Calculated properties

amorphous InGaZnO4 of low density (4.75 g/cm³), O atom (neighbours Ga at 1.88 Å (which has 4 O), In at 2.03 Å (5 O), In at 2.11 Å (3 O); 3.15 Å from the defect) at an O vacancy (charge 0; the missing O was bonded to 1 In and 2 Ga; nearest metals In at 1.6 Å, Ga at 1.6 Å, Ga at 2.5 Å, Ga at 3.3 Å and Ga at 3.6 Å) by r2SCAN with a full core hole (remark: such values missed their lab check; a learned potential made the glass; includes a lasting rearrangement of the glass) → oxygen K-edge absorption threshold shift ΔE relative to the same atom in the absence of the defect -0.47 eV, E_centroid(with defect) − E_centroid(without defect) for the same atom's O K-edge absorption -0.11 eV